Calculated properties

Co3AlCu2 (Amm2) | PBEsol | crystallographic density Dx: 8.219 g/cm^3 | mean NN distance: 2.441 Å | lattice parameter a: 3.579 Å | lattice parameter b: 3.534 Å | c-axis length: 10.57 Å | average Al-site bond length (12 nearest neighbors): 2.535 Å
InGeSb (Cm) | PBEsol | crystallographic density Dx: 7.117 g/cm^3 | mean NN distance: 2.810 Å | lattice parameter a: 6.388 Å | lattice parameter b: 5.653 Å | c-axis length: 8.222 Å | angle β between the conventional lattice vectors a and c: 103.6 °
NaBaAgHfS₄ (P4̄2₁m) | HSE06 | crystallographic density Dx: 4.598 g/cm^3 | mean NN distance: 2.568 Å | lattice parameter a: 7.083 Å | c-axis length: 8.276 Å
Ni₂TaAl intermetallic (P4/mmm) | r2SCAN | crystallographic density Dx: 10.51 g/cm^3 | mean NN distance: 2.514 Å | lattice parameter a: 2.796 Å | c-axis length: 6.579 Å | average Ni-site bond length (14 nearest neighbors): 2.741 Å
Mn₂Pd₃Al intermetallic (P4mm), nonmagnetic calculation | PBEsol | crystallographic density Dx: 9.647 g/cm^3 | mean NN distance: 2.565 Å
TlInSn₂Bi₂ intermetallic (Cm) | PBEsol | crystallographic density Dx: 9.521 g/cm^3 | mean NN distance: 3.326 Å | lattice parameter a: 11.77 Å | lattice parameter b: 13.55 Å | c-axis length: 10.34 Å | angle β between the conventional lattice vectors a and c: 124.5 °
ordered ScZr₃As₀.₅P₁.₅ (Amm2) | r2SCAN | crystallographic density Dx: 5.908 g/cm^3 | mean NN distance: 2.726 Å | lattice parameter a: 5.504 Å | lattice parameter b: 5.505 Å | c-axis length: 14.94 Å | first-shell ⟨d⟩ at the Zr site: 2.940 Å
PtIr3Al4 (Im-3m) | r2SCAN | crystallographic density Dx: 13.35 g/cm^3 | mean NN distance: 2.609 Å | lattice parameter a: 6.025 Å | average Ir-site bond length (8 nearest neighbors): 2.609 Å
ordered Mg₀.₅Hg₀.₂₅Cd₀.₂₅Se (P31m) | HSE06 | crystallographic density Dx: 5.063 g/cm^3 | mean NN distance: 2.604 Å | lattice parameter a: 7.435 Å | c-axis length: 13.93 Å
SrNiCl6 (R-3) | HSE06 | crystallographic density Dx: 2.972 g/cm^3 | mean NN distance: 2.310 Å | lattice parameter a: 6.307 Å | c-axis length: 17.46 Å | first-shell ⟨d⟩ at the Cl site: 2.213 Å
ordered Hf₀.₂₅Zr₀.₇₅O₂ (C2/m) | r2SCAN | crystallographic density Dx: 6.291 g/cm^3 | mean NN distance: 2.090 Å | lattice parameter a: 9.709 Å | lattice parameter b: 6.493 Å | c-axis length: 4.858 Å | angle β between the conventional lattice vectors a and c: 90.06 °
C₈H₇NS₂ (P2₁) | HSE06+D3 | crystallographic density Dx: 1.446 g/cm^3 | mean NN distance: 1.173 Å | lattice parameter a: 3.970 Å | lattice parameter b: 7.249 Å | c-axis length: 14.54 Å | angle β between the conventional lattice vectors a and c: 96.08 °